Calculations on SiC (space group Cmc21, #36) with a calculation of effective masses (r2SCAN on HSE06's structure, without spin-orbit coupling) yield an energy of the lowest opposite-spin conduction state above the conduction band minimum of 0.00 eV, an energy separation to the next conduction band at the CBM of 0.09 eV, a closest approach in energy of the top valence band to the next lower band around the VBM of 0.00 eV, an effective hole mass mh* along the direction of smallest mass of 0.93 m_e, a largest principal effective mass of holes of 1.97 m_e and an energy separation between the VBM and the opposite-spin valence band edge of 0.00 eV. In experiments on SiC (α, P63mc), the hole mass is 1 m_e (weighted average). With r²SCAN, we obtain for KPb7Mo8O32 (space group P-4, #81) an average volume per atom of 14.8 Å³ per atom. Calculations on the V_Se (q = 0) defect in Ca2Mg2As2Se (space group R-3m, #166) (Se-rich) with r²SCAN yield a defect formation enthalpy ΔHf of 5.15 eV. With r²SCAN, we obtain for Na6(BO4)(BO3) (space group Pc) a position of the hole polaron level relative to the valence band edge of 3.37 eV and an EST(h⁺) of 1.62 eV. With HSE06, we obtain for K2(SH)(SeH) (space group Pm, #6) a magnetic moment of 0.00 μB per atom. With r²SCAN, we obtain for the (10-10) surface of SrO (space group P63/mmc) (remark: on (10−10), C next to Sr, H to O and Sr) a r2SCAN E_act for surface dissociation of CH4 (gas-phase initial state) of 0.27 eV, an energy barrier for CH4 dissociation from the molecularly adsorbed state (r²SCAN) of 0.47 eV and a transition-state energy ETS for dissociative adsorption of CH4 (r²SCAN) of 0.27 eV. With r²SCAN, we obtain for a (001) slab of W3Re (space group Cmmm, #65) an adsorption energy of the undissociated H2O molecule with the r²SCAN meta-GGA of -0.62 eV. With HSE06, we obtain for Be2GeO4 (space group R-3, #148) a magnetic moment of 0.00 μB per atom.